Computed values

With rev-vdW-DF2//r2SCAN+rVV10, we obtain for the reaction AsH3(g) + H* → AsH2* + H2(g) (exchange with a surface group; the two bonds swap partners) at a surface Si atom at a step's edge on H-covered Si(001)-2×1 with unrebonded SB steps (4.73 nm² cell) (remark: not checked against measurements) an E_a from the adsorbed state of 1.89 eV, a relative energy of the transition state (zero = separated reactants) of 1.67 eV, an E_a,rev (from adsorbed products) of 2.02 eV and an energetic span δE, max(E_j − E_i) with state j after state i, desorption included of 1.89 eV. With rev-vdW-DF2//r2SCAN+rVV10, we obtain for the reaction O-SiMe2(NMe2)* + H2O2 → O-SiMe2(OOH)* + HNMe2 (co-reactant's ligand exchange; following O-H* + SiMe2(NMe2)2 → O-SiMe2(NMe2)* + HNMe2; the grafted Si is bonded to one O of the surface) on α-cristobalite SiO2(101) with 4.9 single silanols per nm² (1.63 nm² cell) (remark: r2SCAN+rVV10 missed its lab check on barriers; a higher saddle may lie on the way; a lower path may exist) an E_a from the adsorbed state of 0.84 eV, a relative energy of the transition state (zero = separated reactants) of 0.14 eV, an E_a,rev (from adsorbed products) of 1.44 eV and an energetic span δE, max(E_j − E_i) with state j after state i, desorption included of 1.01 eV. Calculations on the reaction H* + Cl* → HCl(g) (recombinative desorption) at the two atoms of one dimer (Si-H and Ge-Cl) on otherwise clean Si(001)-(2×1) surface (2.36 nm² cell) with rev-vdW-DF2//r2SCAN+rVV10 (remark: r2SCAN+rVV10 missed its lab check on barriers; no saddle was found) yield an activation energy of 2.02 eV. Calculations on the reaction Ti-O + H2O → Ti-OH + H-O of one molecule with one Ti-O bond in amorphous TiO2 (at one 1.77 Å bond picked as typical, with the attacked Ti bonded to 6 O, and the leaving O to 2 Ti at an angle of 155° to the bond) with rev-vdW-DF2 on r2SCAN+rVV10 geometries (remark: barely checked against measurements; a learned potential made the glass; other bonds change too; probably about 0.2 eV too low, to judge by coupled cluster on molecules; the search is unsure in glasses with a metal; includes the molecule's move from another atom, where it may react more easily; the attacked bond doesn't fully break) yield a barrier to reaction from the molecule's energetically most favourable state beside the bond of 0.83 eV. With optB88-vdW//r2SCAN+rVV10, we obtain for the reaction RuCpEt(CO)2 → Ru(C5H5)(CO)2* + Et* (RuCpEt(CO)2 = dicarbonyl(cyclopentadienyl)(ethyl)ruthenium) on bare Mo(110) (1.12 nm² cell) (remark: r2SCAN+rVV10 missed its lab check on barriers) an activation barrier relative to the adsorbed state of 0.51 eV and a ΔE_TS (vs. separated reactants) of -3.18 eV. With optB88-vdW//r2SCAN+rVV10, we obtain for the reaction N-H* + MoO2Br2 → N-MoOBr2(OH)* on amorphous Si3N4 with 4.3 NH2 and 4.3 NH per nm² (1.16 nm² cell) (remark: r2SCAN+rVV10 missed its lab check on barriers; a lower path may exist; its edge-sharing tetrahedra may be unusually reactive; one patch of a glass that a learned potential made; the slab has a lower form) an activation barrier relative to the adsorbed state of 0.92 eV and a ΔE_TS (vs. separated reactants) of -0.61 eV. With r2SCAN+rVV10, we obtain for the reaction O-H* + Mo(NtBu)2(NMe2)2 → O-Mo(NtBu)2(NMe2)* + HNMe2 (Mo(NtBu)2(NMe2)2 = bis(tert-butylimido)bis(dimethylamido)molybdenum) at a full inhibitor layer of ethanol (bound by EtOH + OH* → C2H5O* + H2O; 5.4 per nm²) on amorphous Al2O3 with 7.2 OH/nm² (1.11 nm² cell) (remark: not checked against measurements; a surface atom is drawn up, over an unknown barrier; an unconfirmed saddle; crowded by its periodic images; one patch of a glass that a learned potential made; the slab has a lower form) an activation barrier relative to the adsorbed state of 2.72 eV.